Q: What does r²SCAN give for K6CoS4 [P63mc]?
A: The magnetic moment is 0.00 μB/atom.

Q: What does r²SCAN give for a (310)-oriented surface of sigma-Ta2Al [P42/mnm, No. 136]?
A: The surface energy is 2.62 J/m2.

Q: What does r²SCAN give for Ca6ZrO8 [Fm-3m, No. 225]?
A: The shear modulus is 73 GPa and the Young's modulus is 179 GPa.

Q: What does HSE give for CaGe2O5 [Pbam]?
A: The computed least direct gap is 4.88 eV.

Task: estimate the r²SCAN result for FePd15Cu4 [P4/mmm, No. 123].
Answer: largest atomic moment 3.57 μB, magnetisation 0.00 T, size of the spin polarisation at Fermi level 0.00 % and lead of parallel spins over the best other order -6 meV per magnetic atom

Task: estimate the HSE result for YTiO3F [C2/m, No. 12].
Answer: computed band gap 5.27 eV

Q: What does r²SCAN give for a (100)-oriented surface of CuS2 [Pa-3, No. 205]?
A: The work function is 5.31 eV.

Q: What does r2SCAN+DMFT at 600 K with a fixed double counting, paramagnetic, from the conductivity under 0.5 eV give for Fe5Ir3 [Cmmm, No. 65]?
A: The plasma energy of the conductivity under 0.5 eV by DMFT is 5.44 eV.

Q: What does r2SCAN+rVV10 give for KLaNb2O7 [Amm2, No. 38]?
A: The bulk modulus is 82 GPa.

Q: What does r2SCAN+U give for Li4Mn2Ti3V3O16 [P1, No. 1] (remark: without LO-TO splitting)?
A: The highest zone-center phonon is 793 cm-1.

Task: estimate the r²SCAN result for UPu6O12 [R-3].
Answer: largest atomic moment 4.19 μB, magnetisation 1.21 T, size of the spin polarisation at Fermi level 100 % and lead of parallel spins over the best other order 6 meV per magnetic atom

Q: What does r²SCAN give for ScVCl6 [P-31c, No. 163]?
A: The formation energy is -2.03 eV/atom.